Computed values

| Formula | System | Functional | Remark | H–H separation in the transition state of the bond undergoing scission [Å] | Magnitude of the imaginary vibrational wavenumber at the saddle point, slab kept rigid [cm^-1] | net Bader charge on the adsorbate in the activated complex [e] | E_ZPE(TS) − E_ZPE(IS) [eV] |
|---|---|---|---|---|---|---|---|
| the reaction H2* → 2 H* on Co/Si-terminated CoSi(100) precovered with 8.5 Cl per nm² | 1.17 nm² cell | rev-vdW-DF2 | the surface itself rearranges | 1.20 | 660 | -0.10 | -0.08 |